Computed values

| Compound | Space group | System | Theory | Remark | Result |
|---|---|---|---|---|---|
| (Be, Zr)-codoped w-GaN with Be on 8.33% and Zr on 8.33% of cation sites | - | fully relaxed, single Ga40Be4Zr4N48 SQS | r2SCAN+rVV10 | - | effective coordination number (ECN) of Ga 4.0; average bond length of Ga 1.947 angstrom; effective coordination number (ECN) of Be 4.0; average bond length of Be 1.829 angstrom; effective coordination number (ECN) of Zr 4.0; average bond length of Zr 2.049 angstrom |
| Ta4N5 | No. 87 | silicon in an interstitial position | r²SCAN | - | QTAIM atomic charge q(Si) 3.09 e; Si site moment, m(Si) 0.0 μ_B; relaxation volume 3.6 Å3; shortest silicon-nitrogen distance 1.92 angstrom |
| diamond cubic silicon | - | carbon in an interstitial position paired with nitrogen in an interstitial position, charge 0, spin 1/2, about Cs symmetry, nucleus: Si with 1 C at 1.79 Å and 3 Si at 2.33 to 2.39 Å, 1.79 Å from the atom with the most spin | HSE | - | Voronoi atomic spin population ρ 0.014 electrons; l = 0 projected spin population in the atom's PAW sphere -0.004 electrons; p-orbital spin population in the atom's PAW sphere -0.010 electrons; d contribution to the site's PAW-sphere spin magnetisation 0.012 electrons |
| gaseous SiHMeCl2 | - | name: dichloro(methyl)silane | ωB97M-V without VV10//ωB97X-D3(BJ) | not checked against measurements | electronic contribution to the mean static polarizability 9.80 Å3 |
| amorphous SiO2 with 4.1 OH per nm² | - | reaction O-H* + SiMe3(OEt) → O-SiMe2(OEt)* + CH4 (first ligand exchange), 1.45 nm² cell | r2SCAN+rVV10 | one patch of a glass that a learned potential made | formed Si-O bond length in the final state (FS) 1.68 angstrom |
| amorphous oxide with a metal composition of In:Ga:Zn = 1:1:2 | - | Zn atom (bonded to 4 O; 2.38 Å from the defect) at interstitial H (charge -1; as a hydroxyl; nearest metals Ga at 2.3 Å, Zn at 2.4 Å, Zn at 2.5 Å, Zn at 2.5 Å and In at 3.1 Å) | r²SCAN | such values missed their lab check; a learned potential made the glass; it may ionize in a larger cell; metals trap two of the electrons, and in HSE06 such forms are almost never as stable as charge +1 | ⁶⁷Zn quadrupole coupling C_Q (eQV_zz/h) -18.4 MHz; asymmetry parameter of the nuclear quadrupole interaction 0.24 |
| gaseous MnO(OH)⁻ | - | sextet, anion of: hydroxooxomanganese | ωB97X-D3(BJ) | - | vibrational zero-point energy 0.371 eV |
| the reaction IrF6* → IrF5* + F* on Ir(111) | - | - | harmonic transition-state theory on optB88-vdW//rev-vdW-DF2 | the same calculation in rev-vdW-DF2 missed its lab check on barriers | log10(kf/s⁻¹) at 200 °C 10.5; log10(kf/s⁻¹) at 300 °C 10.8; log10(kf/s⁻¹) at 400 °C 11.1; log10 of the backward rate constant in site⁻¹ s⁻¹ at 300 °C and unit coverages 4.5; log10 of the reactive sticking probability at 300 °C 0.0 |
| zinc-blende SiGe | F-43m | N on Si's site, an ordered alloy, charge 0, spin 1/2, about Td symmetry, nucleus: N with 4 Ge at 2.11 to 2.13 Å, part of the defect, 2.11 Å from the atom with the most spin | r2SCAN on HSE06 geometries | - | quadrupolar coupling constant CQ for nitrogen-14 0.00 MHz; Voronoi atomic spin population ρ 0.086 electrons |
| isolated neutral Cu–Ta diatomic system | - | collision treated classically, repulsive wall only, lowest state found, as a function of relative translational energy | scalar-relativistic r2SCAN | not checked against measurements | momentum-transfer cross section at 100 eV 4.11 Å²; momentum-transfer cross section at 300 eV 2.69 Å²; momentum-transfer cross section at 1000 eV 1.57 Å²; momentum-transfer cross section at 3000 eV 0.888 Å² |
| amorphous In-Ga-O with In:Ga = 3:1 | - | O atom (bonded to 3 In; to 4 In without the defect; 3.39 Å from the defect) at an O vacancy holding one H (charge -1; as H on metal; the missing O was bonded to 3 In and 1 Ga; nearest metals In at 2.1 Å, Ga at 2.2 Å, In at 2.5 Å, In at 2.7 Å and In at 3.7 Å) | LAK on r2SCAN geometries | such values missed their lab check; a learned potential made the glass; it may ionize in a larger cell; metals trap two of the electrons, and in HSE06 such forms are almost never as stable as charge +1 | oxygen-17 quadrupolar coupling C_Q 4.32 MHz |
| cubic yttria | No. 206 | nitrogen substitutional on oxygen, charge +2, spin 1/2, about C1 symmetry, nucleus: Y with 5 O at 2.20 to 2.27 Å and 1 N at 2.30 Å, 2.3 Å from the atom with the most spin | PBEsol on HSE06 geometries | the isotropic part lacks core polarization | A_iso(⁸⁹Y) 4.61 MHz; Y-89 axial HFCC b (A∥ = a_iso + 2b) 0.29 MHz |
| amorphous oxide with a metal composition of In:Ga:Zn = 2:1:1 | - | In atom (bonded to 6 O at 2.12 to 2.48 Å), melt-quench model no. 3, without defects | LAK on r2SCAN geometries | such values missed their lab check, which had only other elements; a learned potential made the glass | ¹¹⁵In nuclear quadrupole coupling constant (C_Q) 152 MHz |
| gas-phase dissociative ionization e⁻ + SbMe2(iPr) → SbMe(iPr) + CH3⁺ + 2 e⁻ | - | - | CCSD(T)//ωB97X-D3(BJ) | not checked against measurements | thermochemical onset at 0 K 12.33 eV |
| Mo(321) with adsorbed SiF4 | - | - | rev-vdW-DF2 | this method missed its lab check on binding energies | adsorption Gibbs free energy ΔG_ads(T, p) at T = 200 °C and p = 10 Pa, harmonic approximation 0.79 eV; adsorption Gibbs free energy ΔG_ads(T, p) at T = 300 °C and p = 10 Pa, harmonic approximation 1.00 eV; adsorption Gibbs free energy ΔG_ads(T, p) at T = 400 °C and p = 10 Pa, harmonic approximation 1.21 eV |
| single Cu atom adsorbed at an A-type, square-microfaceted step of Ni(111) | - | - | transition-state theory on RPBE | the same calculation in r2SCAN+rVV10 missed its lab check on barriers | step-down hop rate per path at 25 °C 110000 s⁻¹; step-down hop rate per path at 100 °C 3e+06 s⁻¹; step-down hop rate per path at 250 °C 1.4e+08 s⁻¹; step-down hop rate per path at 400 °C 1.1e+09 s⁻¹ |